First-principles data

We ran SevenNet-l3i5 (machine-learned potential) on GeTl2Se2O8 [R-3m] (remark: without LO-TO splitting) and found that its highest zone-center phonon frequency is 893 cm-1.
We ran PET-OMat-S (machine-learned potential) on Hf2ZrGa3Al6 [Fmmm] (external pressure of 4 GPa) (remark: without LO-TO splitting) and found that its highest zone-center phonon frequency is 339 cm-1.